Calculated properties

At the r2SCAN level, Si-site Al (Al(Si)) (site 2 of 3) in La2VPt3Si4 in P-4m2 (sublattice concentration 1/16) shows a substitution energy of -0.3 eV. At the SOGGA level, Au-site Ni (Ni(Au)) in LaAuO in P4/nmm (sublattice concentration 1/16) (remark: doubtful: it includes the strain energy of another functional's geometry) shows a substitution energy of 1.6 eV. At the r²SCAN+rVV10+SOC level, Se-site P (P(Se)) (site 2 of 2) in ordered Sn3SbTe0.5Se1.5 in P-1 (sublattice concentration 1/9) (remark: doubtful: it includes the strain energy of another functional's geometry) shows a substitution energy of 0.9 eV. According to HSE06, Zr-site vanadium in Zr2PdAl3 in R-3m (sublattice concentration 1/8) has a substitution energy of 0.1 eV.